Calculated properties

r2SCAN run on Na₄K₂Rb₂Se₃S (space group I4mm) finished: formation energy = -1.30 eV/atom